First-principles data

According to GW (G₀W₀@PBE), half-Heusler TiNiGe (under 6 GPa pressure) has a computed minimum direct band gap of 2.124 eV.
At the PBEsol level, zinc-blende aluminum monophosphide (space group F-43m) shows a computed minimum direct band gap of 3.133 eV. In experiments on it, the smallest direct gap is 3.6 eV (298 K, at zone centre).
At the AM05 level, the sodium silver bromide NaAgBr2 (space group P4/mmm) shows an electron band mass of 0.22 m0.
According to r2SCAN+D3(BJ), the magnesium zinc oxide MgZnO2 (space group P-6m2) (-3% isotropic strain within the (0001) plane) has an electron band mass of 0.28 m0.